Calculated properties

When LaScPt2Zn [I-4m2] (-1.5% biaxial strain in the (001) plane) is calculated with DFT (PBEsol), the lowest optical phonon frequency at Γ (imaginary shown as negative) is 72.97 cm^-1.
We ran r2SCAN meta-GGA on hexagonal lanthanum sesquioxide ([1-100] axis strained uniaxially by +1%) and found that its lowest optical phonon frequency at Γ (imaginary shown as negative) is 100.7 cm^-1, its direction-averaged lattice contribution to the thermal conductivity at room temperature is 3.877 W/m·K, its κph(300 K) perpendicular to the c axis is 3.952 W/m·K, its phonon thermal conductivity along the c-axis at room temperature is 3.727 W/m·K and its mean κ_lat of the monoisotopic crystal at room temperature is 3.878 W/m·K.
We ran rigid-ion Morse (force field) on SnGeSiO6 [P312] ((0001) in-plane biaxial strain of -3%) and found that its lowest optical phonon frequency at Γ (imaginary shown as negative) is 216.2 cm^-1.
We ran PET-OMat-S (machine-learned potential) on NaMoTl2F6 [Fm-3m] (+2% biaxial strain in the (111) plane, other dimensions held) and found that its lowest optical phonon frequency at Γ (imaginary shown as negative) is -43.18 cm^-1.
We ran DFT (PBEsol) on ZrRhPdPt [Pmmm] and found that its lowest optical phonon frequency at Γ (imaginary shown as negative) is 132.7 cm^-1.
We ran HSE06 hybrid DFT on Ti2VSn [P4/mmm] and found that its lowest optical phonon frequency at Γ (imaginary shown as negative) is 159.5 cm^-1.
We ran DFT (PBEsol) on Nb11Fe [Immm] and found that its lowest optical phonon frequency at Γ (imaginary shown as negative) is 105.0 cm^-1.
When SbSeCl [C2/m] is calculated with DFT-LDA, the lowest optical phonon frequency at Γ (imaginary shown as negative) is 52.99 cm^-1.
We ran r2SCAN meta-GGA on CaMnRhP2 [I-4m2] ([100] axis strained uniaxially by -1%) and found that its lowest optical phonon frequency at Γ (imaginary shown as negative) is 172.1 cm^-1.
When RbAgSe [P4/nmm] is calculated with r2SCAN meta-GGA, the lowest optical phonon frequency at Γ (imaginary shown as negative) is 33.67 cm^-1.
When HfTiCu [I4mm] ([100] axis strained uniaxially by -1.5%) is calculated with r2SCAN meta-GGA, the lowest optical phonon frequency at Γ (imaginary shown as negative) is 138.9 cm^-1.
We ran PET-OMat-S+D3(BJ) (machine-learned potential) on BaSr3S4 [Cmmm] and found that its lowest optical phonon frequency at Γ (imaginary shown as negative) is 75.86 cm^-1, its direction-averaged lattice contribution to the thermal conductivity at room temperature is 6.500 W/m·K and its mean κ_lat of the monoisotopic crystal at room temperature is 6.541 W/m·K.
When ordered In0.25Ga0.25Al0.5Sb0.5As0.5 [Cm] ([010] axis strained uniaxially by +3.6%) is calculated with PET-MAD-S 1.6 (machine-learned potential), the lowest optical phonon frequency at Γ (imaginary shown as negative) is 44.45 cm^-1.
When ordered CaCd0.5Zn0.5TeSe [Pmm2] is calculated with DFT (PBEsol), the lowest optical phonon frequency at Γ (imaginary shown as negative) is 24.18 cm^-1.
When GaAlB3N5 [R3m] is calculated with DFT (PBEsol), the lowest optical phonon frequency at Γ (imaginary shown as negative) is 124.4 cm^-1.
When Y2OH4 [R-3m] is calculated with r2SCAN+D3(BJ), the lowest optical phonon frequency at Γ (imaginary shown as negative) is 118.8 cm^-1, the average high-frequency dielectric constant is 6.365 and the directionally averaged long-wavelength refractive index is 2.523.